Calculated properties

Mg3HfPt2 [Pmc21] was studied in r²SCAN, where its hyperbolic bandwidth equals 0.00 eV and its average interband ε₂ between 800 and 2500 nm equals 50.
Rh5Zn6Ga [Immm] was studied in r²SCAN, where its hyperbolic bandwidth equals 0.00 eV and its average interband ε₂ between 800 and 2500 nm equals 34.